DFT results

| Compound | System | Method | Remark | Enthalpy at 298 K with respect to the infinitely separated reactants [kJ mol⁻¹] |
|---|---|---|---|---|
| pre-reactive complex in the gas-phase reaction of MoCl4 with CH3CH(CH3)OH forming Mo(CH3CH(CH3)O)Cl3 and HCl | spin triplet | PW6B95-D3(BJ)//ωB97X-D3(BJ) | not checked against measurements | -78.2 |
| gas-phase Rh(CH2CHCH2)3···AlCl3 adduct formed prior to ligand exchange to Rh(CH2CHCH2)2Cl and Al(CH2CHCH2)Cl2 | singlet state | ωB97M-V//ωB97X-D3(BJ) | not checked against measurements | -74.3 |
| the reactant complex of the gas-phase abstraction IrCl3 + CH3 → IrCl2 + CH3Cl | quartet | ωB97M-V//ωB97X-D3(BJ) | not checked against measurements; strong spin-orbit coupling is left out | -172.9 |
| exit-channel complex of the gas-phase Ga(CH3)3 + TiCl4 → Ga(CH3)2Cl + Ti(CH3)Cl3 ligand exchange | singlet state | PBE0-D3(BJ)//ωB97X-D3(BJ) | not checked against measurements | -49.6 |